Simulation summary

At the r²SCAN level, an O atom (bonded to 1 In and 2 Ga; 3.73 Å from the defect) at an O vacancy (charge +2; the missing O was bonded to 1 In and 2 Ga; nearest metals Ga at 2.0 Å, In at 2.1 Å, In at 2.8 Å, Ga at 3.0 Å and Ga at 3.1 Å) in a-InGaZnO4 model prepared by cooling at 270 K/ps (remark: such values missed their lab check; a learned potential made the glass) shows a ¹⁷O quadrupole coupling C_Q (eQV_zz/h) of 6.35 MHz and an asymmetry parameter η of the electric field gradient tensor of 0.52.

According to HSE06 ΔSCF on r2SCAN+rVV10 geometries, a surface Zn atom (bonded to 4 O; 1.3 Å below the adsorbate-free surface's top heavy atom; one of 3 alike) beside reacted HCOOH (split into OH (on Zn) and CHO (on O and Zn)) on (0001)-oriented wurtzite-phase ZnO, surface-hydroxylated to 5.6 bridging OH groups/nm² (coverage 0.92 per nm²) (remark: the slab has an unscreened polarization field; the slab's own field lowers the top's lines by roughly 0.2 eV against the substrate's; its calibration, in a metal, may not carry over; other products may be lower) has a binding energy Eb of the zinc 2p3/2 level with respect to the vacuum level of the surface without adsorbates (calibrated to one measured line) of 1024.57 eV.

According to r2SCAN molecular dynamics, one impact of a neutral 50 eV Ar atom on clean (111)-oriented copper surface (incident at 75° from the normal, on a line that passes 1.76 Å from Cu at the top and 1.16 Å from Cu at the top, slab at 0 K, depths below the host's highest atom, negative above it) (remark: one trajectory, not a mean) has a projectile depth d(t = 145.6 fs) of -4.08 Å.

According to r²SCAN, an O atom (bonded to 4 Zn; 2.81 Å from the defect) at an O vacancy holding two H (charge +2; as one H on metal and a hydroxyl; the missing O was bonded to 4 Zn; nearest metals Zn at 1.9 Å, Zn at 1.9 Å, Zn at 2.1 Å, Zn at 3.2 Å and Zn at 3.4 Å) in amorphous In-Zn oxide (In:Zn = 1:3) (remark: such values missed their lab check; a learned potential made the glass) has a ¹⁷O quadrupole coupling C_Q (eQV_zz/h) of -2.67 MHz and an asymmetry parameter η of the electric field gradient tensor of 0.49.

At the LAK on r2SCAN geometries level, an O atom (bonded to 3 In at 2.09 to 2.12 Å) in amorphous In-Ga oxide (In:Ga = 3:1) (defect-free, quenched sample 7) (remark: such values missed their lab check; a learned potential made the glass) shows a ¹⁷O quadrupole coupling C_Q (eQV_zz/h) of 3.06 MHz.

At the DD-PBE0 on HSE06 geometries level, the point defect Ir_In in bixbyite indium oxide [Ia-3] (charge +2, spin 1, on the In site with 6 O at a mean 2.18 Å, about Ci symmetry, nucleus: In with 6 O at 2.12 to 2.28 Å, 3.37 Å from the atom with the most spin, mean of 2 alike) (remark: the isotropic part lacks core polarization) shows an indium-115 isotropic HFC constant of -10.1 MHz and a b(¹¹⁵In) (A∥ = a + 2b) of 0.35 MHz.

At the TASK level, O vacancy close to the Si(001)/HfSiO4 interface (5.6 Å into the amorphous HfSiO4 from interface 1, the upper (001) face of Si against HfSiO4, at a site bonded to 1 Hf + 1 Si) (remark: one site in one model; not converged with the cell's size; a lower structure may be missing; the same calculation in HSE06 missed its lab check) shows an effective correlation energy U for defect charge q = +1 of -0.40 eV.

According to rev-vdW-DF2, the band of the symmetric N-H stretch of weakly hydrogen-bonded NH2 bonded to Si (one mode per cell) at the reacting site before the step N-H* + SiHCl3 → N-SiHCl2* + HCl on β-Si3N4(0001) with 6.0 NH2 and 6.0 NH per nm² (1.5 nm² cell) (remark: such values missed their lab check in r2SCAN+rVV10) has a vibrational frequency in the harmonic approximation of 3392 cm-1.

According to DD-r2SCAN, H_i–Ca_La in rhombohedral perovskite lanthanum aluminate (in its lowest form at each charge) (remark: rough, as the host's stress is far from linear; not checked against measurements) has a dε(+1/0)/dP, referenced to the VBM of -6 meV/GPa and a linear pressure coefficient of E_CBM − ε(+1/0) of -2 meV/GPa.

At the r2SCAN ΔSCF on HSE06 geometries level, a Hf atom (bonded to 6 O at 1.98 to 2.28 Å; 3.0 Å from the defect's centre; 1.7 Å into the amorphous HfO2 from the interface) at N on O's site with added H (charge +6; 1.2 Å into the amorphous In3GaZn2O8 from the interface) in a stack of amorphous In3GaZn2O8 capped with amorphous HfO2 (remark: atoms' shifts narrowly missed their lab check; one small model of the interface; includes a wider rearrangement of the stack; atoms move off their sites; the frozen core made Hf's shifts 21% too large in test molecules) shows a Hf 4f XPS peak shift toward higher binding energy from the average position inside the amorphous HfO2 before the defect is introduced of 1.14 eV.

At the r2SCAN with half a core hole level, an O atom (neighbours Ga at 1.88 Å (which has 4 O), Ga at 2.01 Å (4 O), Zn at 2.07 Å (4 O), In at 2.24 Å (5 O); 2.52 Å from the defect) at an O vacancy (charge +2; the missing O was bonded to 2 Ga and 1 Zn; nearest metals Ga at 1.8 Å, Zn at 1.9 Å, Ga at 2.7 Å, Ga at 2.7 Å and Ga at 3.4 Å) in amorphous indium gallium zinc oxide with an atomic ratio of In:Ga:Zn = 2:1:1 (1 eV broadening, energy scale calibrated to ZnO's measured peak) (remark: not checked against measurements; a learned potential made the glass) shows an O K-edge XANES peak height (absolute cross section, peak 1 of 2) of 1.38 Mb and a maximum cross-section σ_max of O K-edge absorption peak 2 of 2 of 1.36 Mb.

According to RPBE//rev-vdW-DF2, SiH3CH3 adsorbed on Si-terminated tetragonal MoSi2(112) precovered with 12.1 O per nm² (1.24 nm² cell) (remark: the same calculation in rev-vdW-DF2 missed its lab check on clean surfaces; the surface itself rearranges; the layer has a lower arrangement that the search missed; may include a further rebuilding of the surface) has an adsorption energy, with more negative values meaning stronger binding of -0.06 eV.

According to HSE06, Va_Mg–Ti_Mg in cubic magnesium oxide [Fm-3m] (charge -1, spin 1/2, about Cs symmetry, nucleus: O with 6 Mg at 2.08 to 2.14 Å, 4.69 Å from the atom with the most spin, mean of 2 alike) has an isotropic part of the ¹⁷O hyperfine tensor of -0.41 MHz, a ¹⁷O dipolar hyperfine coupling T (A∥ = a_iso + 2T) of -0.16 MHz, a ¹⁷O nuclear quadrupole coupling e²Qq/h of 0.29 MHz, a ηQ of 0.05 and a Voronoi spin population of the atom of 0.001 electrons.

According to r2SCAN ΔSCF on r2SCAN+rVV10 geometries, a surface O atom (bonded to Ga, and to Si of the adsorbate; 1.1 Å above the adsorbate-free surface's top heavy atom) beside reacted SiCl4 (split into Cl2Si (on O) and 2 × Cl (on Ga)) on bare β-Ga2O3 (010) surface (coverage 0.73 per nm²) (remark: its lab check passed, but had no case like this; the surface is metastable, as it has a lower form; other products may be lower) has a binding energy Eb of the oxygen 1s level with respect to the vacuum level of the surface without adsorbates (calibrated to one measured line) of 537.11 eV, an O 1s chemical shift referenced to the substrate's own O 1s line of 0.76 eV, an initial-state contribution to the O 1s core-level shift relative to the substrate peak of 0.16 eV and an O 1s final-state shift vs. the substrate line of 0.60 eV.

According to r²SCAN, Zn_Al near the a-Al2O3/a-InGaZnO4 interface (0.0 Å into the amorphous InGaZnO4 from interface 1, at a site bonded to 5 O) (remark: one site in one model; the glass itself may hold the carrier; involves a charge at which the stack's own anions bond to each other; the same calculation in HSE06 missed its lab check) has a +1/-1 CTL referenced to the VBM of amorphous InGaZnO4 of 0.57 eV.

According to r2SCAN+rVV10, HfO2 (orthorhombic, Pca21, polar) with 1.56% of the anions replaced by N and 1.56% by F (stress-free, Hf32O62NF cell, uniform polarization reversal through the tetragonal structure) has a volume per cation at the transition state of 33.17 Å³ and a calculated band-gap energy (at the transition state) of 4.80 eV.

At the RPBE//r2SCAN+rVV10 level, the etch step (*O)3SiF + HF(g) + NH3(g) → (*O)2SiF2 + *OH + NH3(g) (HF breaking the Si-O back bond, with NH3 as the proton's relay; once the site has reacted with 1 HF) on bare siloxane-reconstructed α-quartz SiO2(0001) (1.44 nm² cell) (remark: r2SCAN+rVV10 missed its lab check on barriers) shows a ΔE‡ relative to the adsorbed reactants of 0.50 eV, a barrier height relative to the separated reactants of 0.05 eV, a reverse barrier height measured from the adsorbed product state of 0.17 eV and a largest forward energy span between any two states of the reaction profile, including desorption of 0.50 eV.

At the r2SCAN with semicore states level, an In atom (bonded to 5 O at 2.08 to 2.23 Å) in amorphous In-Ga-Zn oxide (In:Ga:Zn = 3:2:1) (defect-free, quenched sample 5) (remark: such values missed their lab check, which had only other elements; a learned potential made the glass; the sign means little, as η is near 1) shows a nuclear quadrupole interaction constant C_Q(¹¹⁵In) of 241 MHz.

At the RPBE//r2SCAN+rVV10 level, the etch step (*Ge)(*GeH)2GeH + HBr(g) → (*GeH)2GeHBr + *GeH (HBr breaking the Ge-Ge back bond) on (110) surface of germanium with every outermost atom terminated by a single hydrogen atom (1.36 nm² cell) (remark: r2SCAN+rVV10 missed its lab check on barriers) shows a ΔE‡ relative to the adsorbed reactants of 2.26 eV, a barrier height relative to the separated reactants of 2.30 eV, an activation energy of the reverse reaction of 2.14 eV and an effective activation energy Ea,eff (greatest rise from any state to any later state) of 2.30 eV.

At the PBEsol level, the band of the antisymmetric Ru-C stretch of CH bonded to two C and Ru (one mode per cell) at the reacting site after the step O-H* + Ru(EtCp)(dmpd) → O-Ru(EtCp)* + Hdmpd (dmpd = 2,4-dimethylpentadienyl) on hydroxylated m-HfO2(-111) (2.3 terminal OH and 2.3 μ-OH per nm²) (1.3 nm² cell) (remark: not checked against measurements; the product may have lower forms) shows a surface-normal component of the infrared intensity per cell of 0.3 km/mol.

According to HSE06, vanadium (V, which isn't a vacancy) on Si's site next to a vacancy of C in 4H-SiC [P63mc] (on the hexagonal site of C and the hexagonal site of Si, net spin 2 μB at charge +1 and 1 μB at charge 0) (remark: the spin is unsure; such energies were too low in their lab check) has an Eem for electron capture at q = +1 (vertical, if radiative) of 1.15 eV, a vertical excitation energy from the defect level to the CBM, initial charge state 0 of 2.18 eV, a vertical emission energy for recombination of a valence band hole with the defect in charge state 0 of 0.96 eV and a vertical excitation energy from the VBM to the defect level, initial charge state +1 of 1.99 eV.

At the HISS level, an O dangling bond (backed by one Ge) near the interface of GeO2 on Ge(110) (1.6 Å into the amorphous GeO2 from interface 1) (remark: one site in one model; one charge is only metastable; the defect moves or rebonds away from this site; a nearby site is lower; a lower state of another sort isn't counted; its rebonding leaves an atom further out short of a bond; the same calculation in HSE06 missed its lab check) shows a Fermi energy relative to the Ge VBM at which charge states +1 and 0 are equally stable of -0.82 eV.

According to r2SCAN on HSE06 geometries, Sc_Hf–N_O in ordered Hf0.5Zr0.5O2 [Pc] (polar orthorhombic phase, Hf and Zr in alternate (001) planes, charge +1, spin 1/2, on the O site with 2 Hf and 1 Zr at a mean 2.11 Å, about C1 symmetry, nucleus: Zr with 6 O at 2.04 to 2.24 Å and 1 N at 2.21 Å, 2.21 Å from the atom with the most spin) (remark: the isotropic part lacks core polarization; in a test radical the isotropic part was over 25% off the all-electron value) has a ⁹¹Zr dipolar hyperfine term T (A∥ = a_iso + 2T) of 0.19 MHz.

According to ωB97X-D3(BJ), the transition state of the gas-phase oxygen transfer Cu(acac) + N2O → CuO(acac) + N2 (triplet path, step 1 of 2; acac: acetylacetonate) has an imaginary frequency ν‡ (absolute value) of 58 cm-1, a Cu–N bond length (additional bond between the reactants) of 1.92 Å, a Cu–N Mayer BO (additional inter-reactant bond) of 0.77, a Hirshfeld charge of the first reactant fragment of 0.47 e and a fragment spin population of reactant 1 of 1.01.